First-principles data

hydroxylated α-cristobalite SiO₂(101) with 4.9 single silanols per nm², reaction O-AlMe(OiPr)* + OH → O-Al(OH)(OiPr)* + Me (ligand's substitution by a radical; following O-H* + AlMe2(OiPr) → O-AlMe(OiPr)* + CH4; the grafted Al is bonded to one O and one OH of the surface), A = 1.63 nm² per surface cell by ωB97M-V//r2SCAN+rVV10 with a CCSD(T) cluster correction (remark: not checked against measurements) -> net reaction energy including product desorption, from separated reactants to separated products -2.04 eV, energy of the adsorbed products relative to the separated reactants, before desorption -2.32 eV, desorption energy E_des (gaseous product) 0.28 eV
HfSiO4 in I41/amd, Al on Si's site next to F on O's site, charge -1, spin 1/2, about Cs symmetry, nucleus: O with 1 Si at 1.60 Å and 2 Hf at 2.18 to 2.19 Å, 2.18 Å from the atom with the most spin, mean of 2 alike by PBEsol on HSE06 geometries (remark: this charge is never the stable one; the sign means little, as η is near 1) -> ¹⁷O NQCC 2.41 MHz
α-Al₂O₃ in R3̄c, Be substitutional on Al, spin-3/2 center with charge +2 and roughly C3 symmetry by PBEsol on HSE06 geometries -> combined contribution of all aluminum atoms to the net spin magnetisation -0.03 electrons, combined contribution of all beryllium atoms to the net spin magnetisation 0.00 electrons, combined contribution of all oxygen atoms to the net spin magnetisation 3.03 electrons
(0001)-oriented hexagonal La₂O₃ with a hydroxylated surface carrying 10.0 OH sites per nm², C atom (in C7H11HfN; bonded to H, 2 C and Hf; one of 5 alike) of the adsorbed product of the step O-H* + O-Hf(C5H5)(NMe2)2* → (O)2Hf(C5H5)(NMe2)* + HNMe2 (earlier: HfCp(NMe2)3 binds at O-H and loses NMe2 as HNMe2), areal coverage of 0.83 per square nanometer by r2SCAN on r2SCAN+rVV10 geometries (remark: one of several forms of this termination; the surface is metastable, as it has a lower form; the product may have lower forms; a little less sure, as it converged slowly) -> atoms-in-molecules (AIM) charge on C with the core vacancy present and its charge counted -1.26 e, screening electrons gained by the adsorbate with the core hole (Bader count, which overstates charge transfer) 0.20
(Zn, Si) co-doped layered hexagonal GaN with 8.33% Zn and 8.33% Si on the cation sites, layers held flat, 0% biaxial strain relative to the wurtzite phase's (0001) plane, one Ga₄₀Zn₄Si₄N₄₈ SQS cell by r2SCAN meta-GGA (remark: not checked against measurements) -> energy relative to the wurtzite film 547.8 meV per formula unit
AlSc in Pm3̄m, vacancy-assisted Ca migration, from substitutional Ca on the Al sublattice plus an Al vacancy, the most stable pair having Ca on an Sc site by optB86b-vdW on r2SCAN geometries (remark: not checked against measurements; the host rearranges differently round the pair and the lone vacancy) -> Eb(solute–vacancy), with Eb > 0 for attraction 0.33 eV
crystalline InAlP₂ (P-4m2) with 3.4×10²⁰ cm⁻³ of C impurities at 3.12% In-site occupancy, ordered alloy, periodic neutral dopants, undoped r2SCAN lattice, site symmetry m, no SOC by TASK on r2SCAN geometries (remark: not checked against measurements; another form is close in energy, and other methods may prefer it) -> fraction of the conduction band edge state on carbon 1.2 %, spin splitting at the bottom of the conduction band (E_minority − E_majority) 0.013 eV
wurtzite AlN, Mg–Zr complex (Mg_Al–Zr_Al), defect charge of 0 by r2SCAN meta-GGA -> N Bader charge (one atom, 1.3 Å from the defect center) -2.11 e, N Bader charge (one atom, 2.0 Å from the defect center) -2.37 e, N Bader charge (mean of 2 atoms, 2.7 Å from defect centre) -2.20 e, Al Bader charge (mean of 2 atoms, 2.7 Å from defect centre) 2.40 e, N Bader charge (mean of 2 atoms, 3.1 Å from defect centre) -2.37 e, Al Bader charge (one atom, 3.4 Å from the defect center) 2.40 e
molybdenite (MoS₂) in P6₃/mmc, Cl–Nb complex (Cl_S–Nb_Mo), 2H polytype, at the measured lattice, charge 0, atom: Nb with 5 S at 2.43 to 2.44 Å and 1 Cl at 2.50 Å, part of the defect by r2SCAN meta-GGA -> ground-state q_Bader(Nb) 1.63 e
hydroxylated m-HfO₂(1̄11) slab with 2.3 singly coordinated and 2.3 bridge-bonded OH groups per nm² of surface, N atom (in C4H13N2OSn; bonded to 2 C and Sn, and to Hf of the surface) of the adsorbed product of the step O-Sn(NMe2)3* + H2O → O-Sn(NMe2)2(OH)* + HNMe2 (earlier: Sn(NMe2)4 binds at O-H and loses NMe2 as HNMe2), areal coverage of 0.76 per square nanometer by HSE06 ΔSCF on r2SCAN+rVV10 geometries (remark: not checked against measurements; the product may have lower forms) -> N 1s core-electron binding energy shift (ΔCEBE) relative to N attached to 2 C and one Sn in gaseous Sn(N(CH3)2)4 0.16 eV
diamond cubic Si in Fd3̄m, Ga–In complex (Ga_Si–In_Si), N↑ − N↓ equivalent to 1 μB at q = -1 and 0 μB at q = -2 by HSE06 hybrid DFT (remark: the pair isn't bound at some charges; such energies were too low in their lab check) -> vertical defect-to-conduction-band transition energy, initial charge -2 0.21 eV, vertical optical emission energy, defect to valence band, charge -2 before capture 0.92 eV
amorphous InGaZnO_x (In/Ga/Zn molar ratio 1/2/1), Zn atom (with a share of the trapped electrons; neighbours O at 1.94, 1.97 and 2.04 Å; nearest metal In at 2.66 Å; 1.74 Å from the defect) at an O vacancy (charge 0; the missing O was bonded to 2 In, 1 Ga and 1 Zn; nearest metals Zn at 1.7 Å, In at 2.1 Å, In at 2.1 Å, Ga at 2.5 Å and In at 3.3 Å) by r2SCAN meta-GGA (remark: such values missed their lab check; a learned potential made the glass; the sign means little, as η is near 1) -> QCC C_Q for Zn-67 -9.6 MHz, EFG tensor asymmetry 0.91
amorphous Ga-Zn oxide (Ga:Zn = 1:1), Zn atom (neighbours O at 1.97, 2.00 and 2.00 Å; H at 1.57 Å; nearest metal Ga at 2.70 Å; 1.57 Å from the defect) at an O vacancy holding one H (charge -1; as H on metal; the missing O was bonded to 1 Ga and 3 Zn; nearest metals Zn at 1.7 Å, Ga at 1.7 Å, Zn at 1.8 Å, Zn at 2.1 Å and Zn at 3.7 Å) by LAK ΔSCF on r2SCAN geometries (remark: not checked against measurements; a learned potential made the glass; it may ionize in a larger cell; metals trap two of the electrons; without the cell's charged background, about 0.2 eV higher per unit of positive charge) -> Zn 2p BE shift vs. mean Zn BE of the defect-free film -0.18 eV
TS1 of aqueous Ge-Si oxidation by H₂SO₅ in the SiGe cluster model GeH₂(OH)-SiH₃, 3 further explicit waters, etchant at 1 mol/L, its parts already together, multistep oxidation; at this point: Si-O forms and 2 H transfers by ωB97M-V/SMD//B3LYP-D4 -> bond order (Wiberg) of the Ge–Si linkage to the departing fragment 0.94, IAO charge on the central Ge atom 0.59 e, net atomic charge of the leaving Si from IAO population analysis 0.55 e
amorphous In-Zn oxide (In:Zn = 1:3), Zn atom (with a share of the trapped electrons; neighbours O at 1.98, 2.05 and 2.10 Å; nearest metal Zn at 2.45 Å; 4.29 Å from the defect) at interstitial H (charge -1; as a hydroxyl; nearest metals Zn at 2.4 Å, Zn at 2.4 Å, Zn at 2.7 Å, Zn at 2.8 Å and Zn at 2.9 Å) by r2SCAN meta-GGA (remark: not checked against measurements; a learned potential made the glass; it may ionize in a larger cell; metals trap two of the electrons, and in HSE06 such forms are almost never as stable as charge +1; includes a lasting rearrangement of the glass; without the cell's charged background, about 0.2 eV higher per unit of positive charge; with the core hole its sign may differ) -> Zn 1s XPS binding energy shift (initial-state approximation) referenced to the mean of all Zn sites in the defect-free film 0.88 eV, Zn 1s binding energy shift in the initial-state approximation, relative to the same atom without the defect 0.35 eV
monoclinic ZrO₂, C–Cl complex (C_O–Cl_O), charge -2, spin 1/2, on the O site with 4 Zr at a mean 2.21 Å and the O site with 3 Zr at a mean 2.09 Å, about C1 symmetry, nucleus: Zr with 7 O at 2.06 to 2.29 Å, 5.55 Å from the atom with the most spin by r2SCAN on HSE06 geometries -> integrated spin magnetization in the atom's Voronoi volume 0.007 electrons